1. Pt3SnGe2 (space group P6/mmm, #191): r2SCAN+rVV10 (remark: doubtful) density of states within about 0.2 eV of the Fermi level 0.483 states/eV per atom
2. Y3La (space group P-6m2, #187), on the lattice of LaSc3: r2SCAN density of states within about 0.2 eV of the Fermi level 1.481 states/eV per atom, mean Fermi velocity 2.670 10⁵ m/s, Drude plasma energy (mean over directions) 3.640 eV, Drude plasma energy (in the basal plane) 3.414 eV, Drude plasma energy (along c) 4.056 eV, resistivity times mean free path, ρλ (mean over directions) 12.67 10⁻¹⁶ Ω m²
3. RuCa2N2 (space group I4/mmm, #139): r2SCAN-L density of states within about 0.2 eV of the Fermi level 0.527 states/eV per atom
4. η-Sn4Au (space group Ccce, #68), +1.6% uniaxial strain along [001]: HSE06 density of states within about 0.2 eV of the Fermi level 0.395 states/eV per atom, energy relative to the unstrained cell 1.322 meV/atom, uniaxial stress, positive in tension 1.104 GPa
5. CuPt2Zr (space group I4/mmm, #139): HSE06 density of states within about 0.2 eV of the Fermi level 0.329 states/eV per atom, mean Fermi velocity 6.508 10⁵ m/s, shear modulus (Hill average) 81.00 GPa, Young's modulus (Hill average) 214.7 GPa, elastic constant C11 260.5 GPa, elastic constant C12 176.6 GPa
6. InPdCuLa (space group R3m, #160), on the lattice of LaPtPdIn: r2SCAN density of states within about 0.2 eV of the Fermi level 0.702 states/eV per atom, mean Fermi velocity 4.469 10⁵ m/s, Drude plasma energy (mean over directions) 4.803 eV, Drude plasma energy (in the basal plane) 5.504 eV, Drude plasma energy (along c) 2.933 eV, resistivity times mean free path, ρλ (mean over directions) 12.15 10⁻¹⁶ Ω m²
7. GaBaSi (space group P-6m2, #187), on the lattice of BaCuSi: HSE06 density of states within about 0.2 eV of the Fermi level 0.350 states/eV per atom, mean Fermi velocity 6.019 10⁵ m/s
8. Co2BaC2 (space group I4/mmm, #139): BLYP density of states within about 0.2 eV of the Fermi level 0.338 states/eV per atom